Simulation summary

[DFT (r2SCAN)] SrGeF6 (Fm-3m, cubic), under biaxial strain of -2.4% in the (111) plane: lowest ω_opt(Γ) (< 0 if imaginary) = -45.29 cm^-1, average ε∞ = 1.799, mean long-wavelength refractive index = 1.341, linear birefringence (e-ray index minus o-ray index) = 0.009
[MACE-MPA-0 (machine-learned potential)] Sc3Pd2Ni (P4/mmm, tetragonal), -3% [110] uniaxial strain, lateral dimensions fixed: lowest ω_opt(Γ) (< 0 if imaginary) = 74.64 cm^-1